[BEEF-vdW] BaRhAg₂In₄ (R3̄m, #166): mean density of states in a window of roughly ±0.2 eV centred on EF = 0.411 states/eV per atom
[MS-PBEl] (001)-oriented DyNiIn₂ surface (Cmcm, #63), 3.7 Å film (remark: doubtful: it includes the strain energy of another functional's geometry): surface energy per unit area = 1.26 J/m2
[DFT (PBEsol)] (112̄0)-oriented MgPbSnSe₃ surface (P3m1, #156), 4.1 Å film: surface energy per unit area = 0.24 J/m2
[HSE06 hybrid DFT] (112̄0)-oriented Cu₂SnP₂ surface (P3̄m1, #164), 7.6 Å film (remark: doubtful: it includes the strain energy of another functional's geometry): surface energy per unit area = 0.65 J/m2
[HSE06 hybrid DFT] Ba₄ZrTa₂RuO₁₂ (R3̄m, #166) (remark: doubtful: it includes the strain energy of another functional's geometry): enthalpy of mixing ΔH_mix from the R3̄m end members Ba₄ZrRu₃O₁₂ and Ba₄ZrTa₃O₁₂ = -180.1 meV per atom
[PBEsol+D3] Ba₃SrPo₄ (Pm3̄m, #221): mean atomic volume = 41.8 Å3/atom
[r2SCAN meta-GGA] In2Al5GeSb6 (P1), far pair: unit-cell edge length a = 7.640 Å, b-axis length = 7.619 Å, lattice constant c = 15.73 Å, shortest Ge···Ge pair distance d_min = 7.402 Å
[HSE06 hybrid DFT] (101)-oriented Ta₅Mn₄Rh surface (P4/mmm, #123), 11.8 Å film (remark: doubtful: it includes the strain energy of another functional's geometry): surface energy per unit area = 2.00 J/m2
[HSEsol] (101̄0)-oriented TiRhP surface (P6̄2m, #189), 16.2 Å film: mean density of states in a window of roughly ±0.2 eV centred on EF = 0.444 states/eV per atom
[r2SCAN meta-GGA] TaV2Fe3 (P4/mmm), neutral Ta vacancy, 24-atom cell, from the pure elements (remark: doubtful: the cells may be in different spin or electronic states, so their differences needn't come from the stated change): ΔEf = 1.55 eV
[DFT (PBEsol)] Ta₃CN₂ (P6̄m2, #187), silicon substitutional on carbon, 1 in 8: mean density of states in a window of roughly ±0.4 eV centred on EF = 0.427 states/eV per atom
[r2SCAN meta-GGA] manganese aluminum germanide (Pnma, #62): unit-cell edge length a = 6.182 Å, b-axis length = 3.109 Å, lattice constant c = 7.998 Å, density = 6.679 g/cc, avg. NN distance rNN = 2.518 Å, smallest interatomic separation = 2.515 Å [lab value: MnAlGe (tetragonal, P4/nmm): density = 5.65 g/cm³]